Simulation summary

According to r2SCAN molecular dynamics, the recoil ejection of Hf from the surface of pristine monoclinic HfO₂(1̄11) (kick 25° from the outward normal at a random open azimuth to the Hf atom, which has 6 Hf-O bonds to the surface and lies 0.91 Å below the highest atom, 1.31 nm² cell at 0 K, one trajectory after a recoil of 28.91 eV, the departing fragment being the kicked atoms with any ligands that hung on them, less any that have broken away) (remark: may be off, as the trajectory didn't conserve energy well) has a F_restore on the departing fragment, t = 11.1 fs of 5.37 eV/Å, a F_restore on the departing fragment, t = 21.53 fs of 6.08 eV/Å, a F_restore on the departing fragment, t = 32.93 fs of 5.88 eV/Å, a F_restore on the departing fragment, t = 44.68 fs of 3.66 eV/Å, a F_restore on the departing fragment, t = 59.83 fs of 7.21 eV/Å and a F_restore on the departing fragment, t = 74.12 fs of 9.27 eV/Å.
At the ωB97M-V//ωB97X-D3(BJ) level, the reactant complex of the gas-phase abstraction Ta(CH3O)5 + O → Ta(CH3O)4(HCHO) + OH (triplet) (remark: not checked against measurements) shows a relative enthalpy ΔH at 298 K (isolated reactants taken as zero) of -61.5 kJ/mol.
According to r2SCAN meta-GGA, an H atom (neighbours Zn at 1.56 Å (which has 3 O), In at 2.03 Å (5 O); nearest O at 2.35 and 2.60 Å) at interstitial H (charge -1; as H on metal; nearest metals Zn at 1.6 Å, In at 2.0 Å, Zn at 2.4 Å, Zn at 2.6 Å and Zn at 3.2 Å) in In-Ga-Zn oxide (amorphous, 5:1:6 metal atomic ratio) (remark: such values missed their lab check, which had only other elements; a learned potential made the glass; usually not the lowest form at this charge; includes a lasting rearrangement of the glass) has a quadrupolar coupling C_Q(²H) of 0.062 MHz and a η_Q of 0.45.
At the HISS level, an interstitial H atom neighboring a Hf dopant on an Al site in sapphire (Al₂O₃) (net magnetization 1 μB (q = -1), 0 μB (q = -2), metastable geometry for q = -1) shows a generalised configuration coordinate offset ΔQ between the -1 and -2 charge states of 4.34 amu^½ Å and a largest shift in atomic position between the relaxed -1 and -2 charge states of 0.66 angstrom.